{"formula": "monoclinic Y2Si2O7 (110)/InSe (0001) (P63/mmc) stack", "xc": "r2SCAN+rVV10 with HSE06 band edges", "VBM of Y2Si2O7 relative to InSe [eV]": -1.82, "CBM of Y2Si2O7 relative to InSe [eV]": 3.67}